First-principles data

1. MgZnSe2 (space group P-4m2), In on Zn's site, an ordered alloy, with the pure elements as reservoirs: HSE06 hybrid DFT (remark: a lower state may be missing; not checked against measurements) midgap formation energy 0.44 eV, thermodynamically stable charge state at E_F = E_VBM + E_g/2 1 e, defect formation energy ΔH_D,q (q = +1, E_F = E_V) -1.03 eV
2. InAl3As4 (indium aluminum arsenide) (space group P-43m, #215), Cr incorporated on the In sublattice, ordered alloy, chemical potentials referenced to the elemental phases: HSE06 hybrid DFT (remark: a hybrid suits this metal reservoir poorly; not checked against measurements) midgap formation energy 1.10 eV, thermodynamically stable charge state at E_F = E_VBM + E_g/2 -1 e, defect formation energy ΔH_D,q (q = +1, E_F = E_V) 1.03 eV, defect formation energy ΔH_D,q (q = 0, E_F = E_V) 1.23 eV, defect formation energy ΔH_D,q (q = -1, E_F = E_V) 2.17 eV, defect formation energy ΔH_D,q (q = -2, E_F = E_V) 4.13 eV
3. rocksalt PbSe, Ti in an interstitial position, using elemental reference phases for the atomic chemical potentials: r2SCAN+rVV10 with HSE06 band edges (remark: a lower state may be missing; not checked against measurements) midgap formation energy -0.22 eV, thermodynamically stable charge state at E_F = E_VBM + E_g/2 4 e
4. Mg3CdTe4 (magnesium cadmium telluride) (space group P-43m, #215), Fe incorporated on the Mg sublattice, ordered alloy, chemical potentials referenced to the elemental phases: r2SCAN+rVV10 with HSE06 band edges (remark: not checked against measurements) midgap formation energy 2.39 eV, thermodynamically stable charge state at E_F = E_VBM + E_g/2 0.00 e
5. ferroelectric LiNbO3 (space group R3c, #161), Pt incorporated on the Li sublattice, best-case growth conditions for incorporation, μ_Pt = 0 eV and μ_Li = -3.24 eV with the elemental standard states as zero: r2SCAN with HSE06 band edges (remark: not checked against measurements) midgap formation energy 0.47 eV
6. MgZn7Se8 (magnesium zinc selenide) (space group F-43m, #216), N in an interstitial position, ordered alloy, chemical potentials referenced to the elemental phases: r2SCAN with HSE06 band edges (remark: a lower state may be missing; not checked against measurements) midgap formation energy 3.40 eV, thermodynamically stable charge state at E_F = E_VBM + E_g/2 0.00 e
7. Zn4SeS3 (space group P-43m, #215), Ag in an interstitial position, ordered alloy, chemical potentials referenced to the elemental phases: HSE06 hybrid DFT (remark: a lower state may be missing; not checked against measurements) midgap formation energy 2.02 eV, thermodynamically stable charge state at E_F = E_VBM + E_g/2 1 e, defect formation energy ΔH_D,q (q = +1, E_F = E_V) 0.50 eV, defect formation energy ΔH_D,q (q = -1, E_F = E_V) 6.49 eV
8. GaAl3P4 (gallium aluminum phosphide) (space group P-43m, #215), Ar in an interstitial position, ordered alloy, chemical potentials referenced to the elemental phases: r2SCAN with HSE06 band edges (remark: a lower state may be missing; not checked against measurements) midgap formation energy 5.59 eV, thermodynamically stable charge state at E_F = E_VBM + E_g/2 0.00 e
9. ZrSiO4 (space group I41/amd), Ru on Zr's site, with the pure elements as reservoirs: rev-vdW-DF2 with HSE06 band edges (remark: not checked against measurements) midgap formation energy 11.05 eV, thermodynamically stable charge state at E_F = E_VBM + E_g/2 0.00 e
10. rhombohedral BaTiO3 (space group R3m), Fe on Ti's site, with the pure elements as reservoirs: rev-vdW-DF2 with HSE06 band edges (remark: not checked against measurements) midgap formation energy 6.21 eV, thermodynamically stable charge state at E_F = E_VBM + E_g/2 -1 e
11. MgZn3Se4 (space group P-43m), F on Se's site, an ordered alloy, with the pure elements as reservoirs: rev-vdW-DF2 with HSE06 band edges (remark: not checked against measurements) midgap formation energy -1.90 eV, thermodynamically stable charge state at E_F = E_VBM + E_g/2 1 e
12. Ga3AlP4 (space group P-43m), Li on Al's site, an ordered alloy, with the pure elements as reservoirs: r2SCAN with HSE06 band edges (remark: not checked against measurements) midgap formation energy 1.67 eV, thermodynamically stable charge state at E_F = E_VBM + E_g/2 -2 e
13. Ga7AlAs8 (gallium aluminum arsenide) (space group F-43m, #216), Ge incorporated on the Ga sublattice, ordered compound, not a random alloy, Wyckoff site 4a, 4 × As at d_avg = 2.46 Å, Δμ_i = 0 for every element i (relative to the pure element): rev-vdW-DF2 with HSE06 band edges (remark: not checked against measurements) midgap formation energy 0.94 eV, thermodynamically stable charge state at E_F = E_VBM + E_g/2 1 e
14. HfZrO4 (space group Cmmm), Pt on Hf's site, with the pure elements as reservoirs: HSE06 hybrid DFT (remark: a hybrid suits this metal reservoir poorly; not checked against measurements) midgap formation energy 9.77 eV, thermodynamically stable charge state at E_F = E_VBM + E_g/2 0.00 e, defect formation energy ΔH_D,q (q = +2, E_F = E_V) 8.62 eV, defect formation energy ΔH_D,q (q = +1, E_F = E_V) 8.94 eV, defect formation energy ΔH_D,q (q = 0, E_F = E_V) 9.77 eV, defect formation energy ΔH_D,q (q = -1, E_F = E_V) 13.07 eV
15. 1T-HfS2 (space group P-3m1), interstitial Ti, with the pure elements as reservoirs: r2SCAN+rVV10 with HSE06 band edges (remark: a lower state may be missing; not checked against measurements) midgap formation energy -2.42 eV, thermodynamically stable charge state at E_F = E_VBM + E_g/2 2 e
16. GaAl7N8 (gallium aluminum nitride) (space group Cm, #8), Sc incorporated on the Al sublattice, ordered compound, not a random alloy, Wyckoff site 2a, 4 × N at d_avg = 1.90 Å, Δμ_i = 0 for every element i (relative to the pure element): HSE06 hybrid DFT (remark: a hybrid suits this metal reservoir poorly; not checked against measurements) midgap formation energy 0.02 eV, thermodynamically stable charge state at E_F = E_VBM + E_g/2 0.00 e, defect formation energy ΔH_D,q (q = 0, E_F = E_V) 0.02 eV